First-principles data

* NiRhBO5 (110) surface (Cc), top layer O, then B, O and NiO, from the bulk band edges: HSE06 hybrid DFT CBM depth below vacuum 6.6 eV
* RbInS2 (001) surface (C2/c), top layer S, then Rb, from the bulk band edges: HSE06 hybrid DFT E_vac − E_VBM 6.1 eV
* BaSr3Pd (I4mm): r2SCAN+rVV10 E_form -0.3 eV per atom
* ScGeSbO6 (P42nm), Al on Ge's site: r2SCAN with HSE06 band edges (remark: further charges may be stable) N_unpaired (q = 0) 1, N_unpaired (q = -1) 0.00
* Sr7Zr(BO3)6 (R-3), B vacancy: r2SCAN with HSE06 band edges (2+/+) level relative to the valence band maximum 0.65 eV, (2+/+) level's depth below the conduction band minimum 5.21 eV, (+/0) level relative to the valence band maximum 1.41 eV, (+/0) level's depth below the conduction band minimum 4.46 eV, (0/−) level relative to the valence band maximum 2.37 eV, (0/−) level's depth below the conduction band minimum 3.50 eV
* hexagonal Fe7C3 (10-11) surface, top layer 3 Fe, then Fe2C2: r2SCAN meta-GGA work function Φ 4.1 eV
* Ge2TeSe (Pm), H at an interstitial site, in the growth that favours it most: r2SCAN+rVV10 with HSE06 band edges formation energy with the Fermi level at midgap 1.29 eV
* BaYAgSe3 (Cmcm), Y-site Fe: HSE06 hybrid DFT (0/−) level relative to the valence band maximum 0.37 eV, (0/−) level's depth below the conduction band minimum 1.70 eV
* Na4MoO2N2 (011) surface (P-1), top layer Na, then Na and N, from the bulk band edges: HSE06 hybrid DFT E_vac − E_VBM 4.0 eV
* ZnZrNb2O8 (P2), Zr vacancy: r2SCAN with HSE06 band edges (remark: further charges may be stable) (2+/0) level relative to the valence band maximum 0.95 eV, (2+/0) level's depth below the conduction band minimum 3.91 eV, (0/4−) level relative to the valence band maximum 1.73 eV, (0/4−) level's depth below the conduction band minimum 3.13 eV
* Li2SnF6 (lithium hexafluorostannate) (P42/mnm), (101)-oriented surface, top layer F, then Li: r2SCAN meta-GGA E_surf 0.3 J m⁻²
* Sb2S3 (antimony(III) sulfide) (C2/m): r2SCAN+rVV10 E_form -0.3 eV per atom; vs measured: Sb2S3 (amorphous): formation enthalpy = -0.3053 eV/atom (298 K, orange)